Calculated properties

1. rhombohedral Sr$_4$Pt$_2$Au(10-11) [R-3m], 8.8 Å film: r²SCAN+rVV10 density of states within about 0.2 eV of the Fermi level 0.702 states/eV per atom
2. tetragonal NbCoSi(0 0 1) [P4/nmm], 12.3 Å film: r²SCAN+rVV10 density of states within about 0.2 eV of the Fermi level 0.455 states/eV per atom
3. tetragonal LaRu$_2$GeP(1 0 0) [I4mm], 4.1 Å film: DFT-PBEsol (remark: doubtful) density of states within about 0.2 eV of the Fermi level 0.907 states/eV per atom
4. Ca3Sn [P63/mmc], (10-10) surface, 12.3 Å film: DFT-r2SCAN density of states within about 0.2 eV of the Fermi level 0.394 states/eV per atom
5. orthorhombic Sn$_2$SbSe$_4$(1 0 0) [Fdd2], 6.9 Å film: DFT-HSE06 density of states within about 0.2 eV of the Fermi level 0.277 states/eV per atom
6. tetragonal LaZn$_3$Si(1 0 0) [I4mm], 6.2 Å film: DFT-PBEsol density of states within about 0.2 eV of the Fermi level 0.507 states/eV per atom
7. orthorhombic Sr$_2$CaGa$_2$Ge$_2$ [Immm]: DFT-HSE06 density of states within about 0.2 eV of the Fermi level 0.230 states/eV per atom
8. hexagonal Y$_6$AlTe$_2$ [P-62m]: N12 density of states within about 0.2 eV of the Fermi level 1.487 states/eV per atom
9. rhombohedral Mg$_2$In$_3$ [R-3m]: EV93 density of states within about 0.2 eV of the Fermi level 0.406 states/eV per atom
10. hexagonal La$_3$Rh$_2$PtSn$_3$(10-10) [P-62m], 19.4 Å film: vdW-DF2 density of states within about 0.2 eV of the Fermi level 0.649 states/eV per atom
11. rhombohedral CaPdAgZn [R3m]: SCAN+rVV10 density of states within about 0.2 eV of the Fermi level 0.356 states/eV per atom, mean Fermi velocity 8.718 10⁵ m/s
12. hexagonal MoCo$_5$(10-10) [P-62m], 3.8 Å film: r²SCAN+rVV10 density of states within about 0.2 eV of the Fermi level 1.054 states/eV per atom, spin polarisation near the Fermi level -24.46 %, largest spin moment on one atom 2.057 μB
13. Sr3Mg2Zn7 [C2/m], (100) surface, 14.0 Å film: DFT-PBEsol density of states within about 0.2 eV of the Fermi level 0.595 states/eV per atom
14. MAX-phase V$_2$GaC(11-20), 5.8 Å film: r²SCAN+SOC density of states within about 0.2 eV of the Fermi level 0.496 states/eV per atom
15. orthorhombic Ta$_2$Pd(1 0 0) [Fmmm], 12.7 Å film: DFT-r2SCAN density of states within about 0.2 eV of the Fermi level 0.828 states/eV per atom
16. Ti2MoFe [P4/mmm]: HISS density of states within about 0.2 eV of the Fermi level 0.667 states/eV per atom, mean Fermi velocity 5.596 10⁵ m/s